Calculated properties

Bis(cyclopentadienyl)dimethylhafnium adsorbed on a full inhibitor layer of trimethoxy(propyl)silane (bound by Si(nPr)(OMe)3 + H* → SiC5H13O2* + CH4O; 2.8 per nm²), less one molecule per cell, on amorphous SiO2 with 4.1 OH per nm² (1.45 nm² cell) was studied in HSE06-D3(BJ)//r2SCAN+rVV10 (remark: not checked against measurements; one patch of a glass that a learned potential made; the slab has a lower form), where its molecular adsorption energy (negative if bound) equals -0.84 eV.
Within r2SCAN+rVV10, tricarbonyl(trimethylenemethane)ruthenium adsorbed on a full inhibitor layer of benzenethiol (bound by PhSH → C6H5S* + ½ H2; 5.4 per nm²), less one molecule per cell, on bare Cu(111) (1.48 nm² cell) (remark: not checked against measurements) is found to have a molecular adsorption energy (negative if bound) of -0.44 eV.
(diisopropylamino)silane adsorbed on a full inhibitor layer of aniline (bound by aniline → C6H6N* + ½ H2; 2.6 per nm²), less one molecule per cell, on Mo(110) (clean surface) (in-plane cell area 1.54 nm²) was studied in optB88-vdW//r2SCAN+rVV10 (remark: not checked against measurements), where its molecular adsorption energy (negative if bound) equals -3.08 eV.
Within optB88-vdW//r2SCAN+rVV10, TiCl4 adsorbed on amorphous TiO2 with 4.1×10¹⁴ OH/cm² (in-plane cell area 1.46 nm²) (remark: not checked against measurements; one patch of a glass that a learned potential made; the adsorbed molecule has a nearly broken bond) is found to have a molecular adsorption energy (negative if bound) of -1.43 eV.
Within rev-vdW-DF2//r2SCAN+rVV10, tetrakis(dimethylamido)hafnium adsorbed on a full inhibitor layer of butylamine (bound by BuNH2 → C4H10N* + ½ H2; 2.5 per nm²), less one molecule per cell, on Ru(0001) (clean surface) (in-plane cell area 1.57 nm²) (remark: not checked against measurements) is found to have a molecular adsorption energy (negative if bound) of -1.30 eV.
H2 adsorbed on amorphous WO3 with 4.1 OH per nm² (a model of tungsten's native oxide), carrying the product of O-H* + Ru(EtCp)2 → O-Ru(EtCp)* + EtCpH (1.46 nm² cell) was studied in optB88-vdW//r2SCAN+rVV10 (remark: not checked against measurements; one patch of a glass that a learned potential made), where its molecular adsorption energy (negative if bound) equals -0.34 eV.
Within optB88-vdW//r2SCAN+rVV10, bis(cyclopentadienyl)dihydridomolybdenum adsorbed on β-Si3N4(0001) with 6.0 OH/nm² and 6.0 NH/nm² (in-plane cell area 1.50 nm²) (remark: not checked against measurements; the slab has a lower form) is found to have a molecular adsorption energy (negative if bound) of -0.96 eV.
Within HSE06-D3(BJ)//r2SCAN+rVV10, butanal adsorbed on Si(100)-(2×1), with one H on each dimer atom (1.18 nm² cell) (remark: not checked against measurements) is found to have a molecular adsorption energy (negative if bound) of -0.40 eV.
(dimethylamino)trimethylsilane adsorbed on bare amorphous HfO2 substrate (in-plane cell area 1.19 nm²) was studied in rev-vdW-DF2//r2SCAN+rVV10 (remark: this method missed its lab check on desorption; one patch of a glass that a learned potential made), where its molecular adsorption energy (negative if bound) equals -1.54 eV.
Within optB88-vdW//r2SCAN+rVV10, (1-ethyl-1,4-cyclohexadiene)(ethylbenzene)ruthenium adsorbed on a full inhibitor layer of 3-hexyne (bound by hexyne → C6H9* + ½ H2; 2.8 per nm²) on TiN(100) (clean surface) (in-plane cell area 1.78 nm²) (remark: not checked against measurements) is found to have a molecular adsorption energy (negative if bound) of -1.07 eV.
Tricarbonyl(cycloheptatriene)molybdenum adsorbed on Cu2O(100) with 5.6 bridging OH per nm² (a model of copper's native oxide) (1.43 nm² cell) was studied in optB88-vdW//r2SCAN+rVV10 (remark: not checked against measurements), where its molecular adsorption energy (negative if bound) equals -0.99 eV.
Within rev-vdW-DF2//r2SCAN+rVV10, MoO2Cl2 adsorbed on a full inhibitor layer of CF3COOH (bound by CF3COOH + OH* → C2O2F3* + H2O; 3.6 per nm²) on amorphous Al2O3 with 7.2×10¹⁴ OH/cm² (in-plane cell area 1.11 nm²) (remark: not checked against measurements; one patch of a glass that a learned potential made; the slab has a lower form) is found to have a molecular adsorption energy (negative if bound) of -0.49 eV.
Within optB88-vdW//r2SCAN+rVV10, MoCl5 adsorbed on a full inhibitor layer of butylamine (bound by BuNH2 → C4H10N* + ½ H2; 6.1 per nm²), less one molecule per cell, on W(110) (clean surface) (in-plane cell area 1.48 nm²) (remark: not checked against measurements; it binds more strongly between the inhibitors; the adsorbed precursor is ionized, so this holds only at about one per cell) is found to have a molecular adsorption energy (negative if bound) of -1.74 eV.
Within r2SCAN+rVV10, HfCl4 adsorbed on a full inhibitor layer of acetic acid (bound by AcOH → C2H3O2* + ½ H2; 7.2 per nm²), less one molecule per cell, on Pt(111) (clean surface) (in-plane cell area 1.67 nm²) (remark: not checked against measurements) is found to have a molecular adsorption energy (negative if bound) of -1.20 eV.
H2 adsorbed on a full inhibitor layer of acetic acid (bound by AcOH + OH* → C2H3O2* + H2O; 3.9 per nm²) on amorphous Ta2O5 with 4.7 OH per nm² (1.27 nm² cell) was studied in ωB97M-V//r2SCAN+rVV10 (remark: r2SCAN+rVV10 missed its lab check on layers' densities and losses; one patch of a glass that a learned potential made; the reference surface relaxed to a lower form; the slab has a lower form), where its molecular adsorption energy (negative if bound) equals -0.11 eV.